First-principles data

Compound & Space group & Method & Heat of formation [eV per atom] \\
\hline
MnCo$_3$Ge$_2$ & P$\bar{3}$m1 & r²SCAN & -0.19 \\